Calculated properties

Calculations on H₂* dissociation to 2 H* on tetragonal-phase WSi₂(112) (Si-terminated, 8.0 Cl/nm² precoverage) (slab cell with a surface area of 1.24 nm²) with r²SCAN+rVV10//rev-vdW-DF2 (remark: the same calculation in rev-vdW-DF2 missed its lab check on clean surfaces' barriers; the layer has a lower arrangement that the search missed; the surface itself rearranges; may include a further rebuilding of the surface; the saddle is mainly another motion than the bond's breaking; it binds differently on the clean surface) yield a TS energy shift, covered minus clean surface, gas-referenced of -0.02 eV.

Calculations on V migration by the interstitial mechanism in BN in F-43m (path: the lowest for long-range travel, charge +2) with DFT-PBEsol (remark: a change of spin could lower the barrier; a rival form or path lies close; not checked against measurements) yield a lowest principal component of the activation elastic dipole tensor, transition state minus the orientation average of the ground state (positive if the crystal expands) of -11.3 eV, an intermediate principal value of the saddle-point elastic dipole tensor relative to the orientation-averaged ground state (positive = expansive) of -2.7 eV and a maximum eigenvalue of the elastic dipole difference P_saddle − ⟨P_gs⟩, with ⟨ ⟩ the average over orientations (positive = expansive) of 2.8 eV.

Calculations on the recoil ejection of O from the surface of rearranged form of fluorinated β-Ga2O3(010), with terminal F and bridging F (kick 25° from the outward normal at a random open azimuth to the O atom, which has 3 O-Ga bonds to the surface and lies 1.75 Å below the highest atom, 1.37 nm² cell at 0 K) with HSE06 on r²SCAN geometries (remark: not checked against measurements) yield an energy required to fully detach neutral O without re-optimisation of any atomic positions of 7.76 eV.

Calculations on the reaction HCOOH* → CHOH* + O* on Ru(0001) precovered with 5.9 CH3 per nm² (1.02 nm² cell) with harmonic transition-state theory on rev-vdW-DF2 (remark: this method missed its lab check on clean surfaces' barriers; any barrier to entering the layer is left out) yield a log10 of the reactive sticking probability at 300 °C, assuming no blocking by the layer of -6.9.

With DD-PBE0 on HSE06 geometries, we obtain for Hf_Ge-F_O in alpha-quartz germania in No. 152 (charge 0, spin 1/2, about C1 symmetry, nucleus: Ge with 3 O at 1.75 to 1.77 Å, with the most spin) (remark: this charge is never the stable one; the isotropic part lacks core polarization) a ⁷³Ge isotropic HF parameter a of -548 MHz and an anisotropic ⁷³Ge hyperfine coupling constant b (A∥ = a + 2b) of -20.0 MHz.

Calculations on Hᵢ-S_P in GaP (gallium phosphide) (minimum-energy configuration at every charge state) with DD-r²SCAN (remark: not checked against measurements) yield a lowest principal value of the force dipole tensor at defect charge q = 0 (positive when it dilates the crystal) of 2.7 eV, an intermediate eigenvalue of the elastic dipole tensor in charge state 0 (positive for lattice expansion) of 2.7 eV and an elastic dipole tensor, max. principal value (q = 0, > 0 for expansion) of 5.1 eV.

Calculations on (0001) cleavage of V₂AlC (vanadium aluminum carbide) in No. 194 (MAX phase, V/Al cleavage between layers spaced 2.15 Å apart) with DFT-r2SCAN (remark: r2SCAN probably overstates the clean faces' magnetism) yield an energy per unit area to pull the two half-crystals rigidly apart by 1.05 Å of 2.662 J/m², an energy per unit area to pull the two half-crystals rigidly apart by 1.4 Å of 3.512 J/m², an energy per unit area to pull the two half-crystals rigidly apart by 1.9 Å of 4.322 J/m², an energy per unit area to pull the two half-crystals rigidly apart by 2.6 Å of 4.806 J/m², an energy per unit area to pull the two half-crystals rigidly apart by 3.6 Å of 4.974 J/m² and a decohesion energy for complete rigid separation of 5.035 J/m².

Calculations on a single P adatom on Ag(100) with r²SCAN+rVV10 yield a closest Ag separation at the diffusion saddle point (lowest-barrier hop) of 2.32 Å, an elevation above the unadsorbed surface's outermost atom at the activated state of the easiest hop of 1.63 Å, a q_Bader at the saddle point of the easiest hop of -0.27 e and an abs(μ_spin) on the adatom (Hirshfeld, easiest-hop saddle) of 0.00 μ_B.

Calculations on an O atom (in O2Ru; bonded to Ru, and to 2 Si of the surface) of reacted RuO4 (split into ORu (on Si) and 3 × O (on Si)) on NH₂- and H-passivated Si(100)-2×1 (one of each per dimer, NH₂ lining one side of the row and H the other) (adsorbed at a surface density of 0.85 × 10¹⁴ per cm²) with HSE06 ΔSCF on r²SCAN+rVV10 geometries (remark: not checked against measurements; other products may be lower) yield an O 1s core-level shift (CLS) from the line of O bound to Ru in gas-phase RuO₄ of -3.72 eV.

Calculations on a slab of Pca2_1 Hf₀.₅Zr₀.₅O₂(111) in contact on both sides with the (111) surface of short-circuited platinum electrodes (6 cation planes thick, ordered alloy, fcc Pt strained to fit the film, abrupt single-domain model, polarization counted from cubic fluorite, with 1/2 N added for each outermost cation at its top interface, polarized away from the top interface, at the interface that the polarization points toward) with r²SCAN+rVV10 (remark: not checked against measurements; an electrode reconstructed) yield a d(outermost film cations–first electrode plane) of 2.77 Å, a buckling of the interfacial electrode plane of 0.32 Å, a net charge of the nearer electrode half by Bader partitioning, normalised to interface area of -1.53 e/nm², a Bader atomic charge averaged over the film's outermost O atoms of -1.22 e and a maximum height of the film's O atoms above its outermost cation plane of 0.84 Å.

Calculations on the band of the antisymmetric C-H stretch of CH3 bonded to N (the lower in wavenumber of 2 such; 2 modes per cell) at the reacting site before the step O-Hf(C5H5)(NMe2)(OH)* + H2O → O-Hf(C5H5)(OH)2* + HNMe2 (earlier: HfCp(NMe2)3 binds at O-H and loses NMe2 as HNMe2, then H2O replaces the grafted group's NMe2 with OH, releasing HNMe2) on (101)-oriented alpha-cristobalite SiO₂ with 4.9 Q3 Si-OH surface sites per nm² (1.6 nm² per periodic cell) with rev-vdW-DF2 (remark: not checked against measurements) yield a surface-normal component of the infrared intensity per cell of 23 km/mol.

Calculations on an O atom (bonded to 1 In and 2 Ga; 3.67 Å from the defect) at interstitial H (charge -1; as a hydroxyl; nearest metals Ga at 2.3 Å, Ga at 2.7 Å, Ga at 2.7 Å, Ga at 2.7 Å and In at 2.8 Å) in a-In-Ga-O (cation ratio In:Ga = 1:5) with DFT-r2SCAN (remark: such values missed their lab check; a learned potential made the glass; metals trap two of the electrons, and in HSE06 such forms are almost never as stable as charge +1; includes a lasting rearrangement of the glass) yield a NQCC C_Q for ¹⁷O of 4.32 MHz and an electric-field-gradient (EFG) asymmetry η of 0.72.

Calculations on the SiBr₂Cl adsorbate on the Si termination of HfSi(210) (axis convention b < c < a) with rev-vdW-DF2 (remark: some starts fell apart, so it may be short-lived) yield a net charge of the adsorbed species by Bader analysis of -0.79 e, a ΔΦ_ads at an area of 1.07 nm² per adsorbate of 0.48 eV and a wavenumber of the stiffest harmonic adsorbate mode of 485 cm-1.

Calculations on the gas-phase ion-pair formation e⁻ + TiCl3(hfac) → TiCl3⁺ + hfac⁻ + e⁻ (hfac: hexafluoroacetylacetonato) with PBE0-D3(BJ)//ωB97X-D3(BJ) (remark: not checked against measurements) yield a thermodynamic threshold energy at 0 K of 8.68 eV.

Calculations on one Zn atom on free-standing monolayer 1H-MoTe2 with one Te vacancy in the upper face with HSE06+rVV10 on r²SCAN+rVV10 geometries (remark: not checked against measurements; assumes that the spin changes freely) yield an activation energy for passing through the sheet from above, starting from the landing site of 3.18 eV and a penetration barrier from below, relative to the landing site of 1.26 eV.

Calculations on the reaction Si3H8* → SiH3SiHSiH3* + H* on Ru/Si-terminated CsCl-type RuSi(110) precovered with 14.4 Si per nm² (0.97 nm² cell) with rev-vdW-DF2 (remark: not checked against measurements; the surface itself rearranges) yield a reaction energy E_rxn, non-interacting separate adsorbates of -0.52 eV.